- Sn2GeZnO4 (space group Pm): MACE-MPA-0 (machine-learned potential) (remark: doubtful: it includes the strain energy of another functional's geometry) energy of mixing from Sn3ZnO4 and Ge3ZnO4 in the Pm structure 5.579 meV/atom